1. gaseous CH2BrI, name: bromoiodomethane: ωB97X-D3(BJ) H-C-I angle 108 degrees